HISS run on cobalt(II) oxide (CoO) (P6_3mc, #186), (10-10) facet, t_film = 9.3 Å (remark: not the ground state) finished: highest spin moment of any atom = 2.826 μB
LDA run on NbRh2Al, thin (110)-oriented layer, approximately 8 Å thick, with Sn on the outermost Al sites finished: D(E) averaged from about 0.2 eV below to about 0.2 eV above EF = 0.739 states/eV per atom
PBEsol run on aluminum diboride (AlB2) (P6/mmm, #191), (10-11) facet, t_film = 6.1 Å finished: D(E) averaged from about 0.2 eV below to about 0.2 eV above EF = 0.289 states/eV per atom
B3LYP run on ZrFeZn4 (F-43m, #216) finished: calculated maximum bandgap in the neighbourhood of the Fermi energy = 0.948 eV, calculated HOMO-LUMO gap = 0.948 eV